First-principles data

With r2SCAN, we obtain for a neutral Hf vacancy (site 1 of 2) in Hf4MoC3N2 (R-3m) (30-atom cell) a N(E) within ~0.4 eV of EF of 0.214 states/eV per atom.
With PBEsol, we obtain for neutral antisite vanadium on the germanium sublattice in Sc2V2Ge2N (No. 139) (supercell of 35 atoms) a N(E) within ~0.4 eV of EF of 0.709 states/eV per atom, a spin polarisation of the electronic states near the Fermi level of -0.56 %, a net spin magnetic moment per cell of 0.473 μB and a largest atomic spin magnetic moment of 0.106 μB.
Calculations on cadmium substituting for silver in SrMg4AgZn2 (No. 166) (substituted fraction x = 1/4) with HSE06 yield a N(E) within ~0.4 eV of EF of 0.359 states/eV per atom.
Calculations on D019 Ni3In with HSE03 yield a N(E) within ~0.4 eV of EF of 0.405 states/eV per atom and a largest atomic spin magnetic moment of 0.663 μB.
Calculations on MgAu6Ge (P4/mmm) with TASK yield a N(E) within ~0.4 eV of EF of 0.307 states/eV per atom.
Calculations on Co2Ni3Cu2Al7 (No. 38) with vdW-DF2 yield a N(E) within ~0.4 eV of EF of 0.386 states/eV per atom.
Calculations on a neutral carbon self-interstitial in Nb6C5N (No. 162) (supercell of 36 atoms) with r2SCAN yield a N(E) within ~0.4 eV of EF of 0.375 states/eV per atom.
With PBEsol, we obtain for Cu substituting for Mg in Mg2AuIn (P4/mmm) (1 in 16) a N(E) within ~0.4 eV of EF of 0.341 states/eV per atom.